First-principles data

H-covered Si(111), reaction GeH2(g) + H* → GeH3* (insertion in a surface bond) at a surface Si atom, 1.15 nm² cell; r2SCAN+rVV10; TS bond length of the new Ge-Si bond: 2.43 Å; TS bond length of the new Ge-H bond: 1.71 Å; TS bond length of the scissile Si-H bond: 1.79 Å; lower bound on the magnitude of the unstable-mode frequency at the transition state: 237 cm^-1